DFT results

We ran PBEsol on orthorhombic La2AsTe (space group Pmmn, orthorhombic) and found that its bulk modulus is 66 GPa.
We ran PBEsol on hexagonal Ti2PtCuAl2 (space group P-6m2, hexagonal) and found that its bulk modulus is 152 GPa.
When Ti2W5 (space group R-3m) is calculated with MACE-MPA-0 (machine-learned potential), the bulk modulus is 267 GPa.
When orthorhombic YPd3Au4 (space group Immm, orthorhombic) is calculated with PET-OMat-S (machine-learned potential), the bulk modulus is 128 GPa.
When monoclinic Ge3As2P (space group C2/m, monoclinic) is calculated with rVV10, the bulk modulus is 37 GPa.
We ran MACE-MPA-0 (machine-learned potential) on MnPdTe4 (space group C2/m) and found that its bulk modulus is 41 GPa.
We ran MACE-MPA-0 (machine-learned potential) on cubic Mn4Co8ZnIn3 (space group Pm-3m, cubic) and found that its bulk modulus is 143 GPa.
When monoclinic ordered LaZnSi0.25Ge0.75 (space group C2, monoclinic) is calculated with PBEsol, the bulk modulus is 79 GPa.
We ran PET-OMAD-S (machine-learned potential) on triclinic ordered Ta0.5Nb0.5W2 (space group P-1, triclinic) and found that its bulk modulus is 247 GPa.
When tetragonal ScMn2Al5 (space group I4/mmm, tetragonal) is calculated with PET-OMat-S (machine-learned potential), the bulk modulus is 103 GPa.
When monoclinic ordered Mg0.8Zn0.2S0.8Te0.1Se0.1 (space group Cm, monoclinic) is calculated with MACE-MPA-0 (machine-learned potential), the bulk modulus is 53 GPa.
We ran PBEsol on La2Zn3Al6 (space group P-62m) and found that its bulk modulus is 79 GPa.
When triclinic C7NH3Se (space group P1, triclinic) is calculated with PET-OMat-S+D3(BJ) (machine-learned potential), the bulk modulus is 32 GPa.
We ran PET-OMat-S (machine-learned potential) on orthorhombic CeNiAlSi3 (space group Cmcm, orthorhombic) (remark: doubtful: it relaxed to a cell whose proportions differ from the given one's by over 8%) and found that its bulk modulus is 98 GPa.
We ran PET-OMat-S (machine-learned potential) on orthorhombic YAgZrS4 (space group Imma, orthorhombic) and found that its bulk modulus is 62 GPa.
We ran PBEsol on tetragonal ordered PbSnS0.5Se1.5 (space group P4mm, tetragonal) and found that its bulk modulus is 51 GPa.
We ran PET-OMat-S (machine-learned potential) on monoclinic AgCdGaSe3 (space group Cc, monoclinic) and found that its bulk modulus is 46 GPa.
We ran PBEsol on hexagonal ScNb2B6 (space group P6/mmm, hexagonal) and found that its bulk modulus is 271 GPa.
When SrCuGa2Al (space group I-4m2) is calculated with MACE-MPA-0 (machine-learned potential), the bulk modulus is 55 GPa.
When ZrNi8 (space group I4/mmm) is calculated with SevenNet-0 (machine-learned potential), the bulk modulus is 176 GPa.
We ran HSE06 on SrPd4In (space group F-43m) and found that its bulk modulus is 100 GPa.
When triclinic Ni2PdSn4 (space group P1, triclinic) is calculated with MACE-MPA-0 (machine-learned potential), the bulk modulus is 95 GPa.
When orthorhombic LaZn2GeN (space group Cmcm, orthorhombic) is calculated with PET-OMAD-S (machine-learned potential), the bulk modulus is 92 GPa.
We ran MACE-MPA-0 (machine-learned potential) on tetragonal Y2Pt2Sn (space group P4/mbm, tetragonal) and found that its bulk modulus is 97 GPa.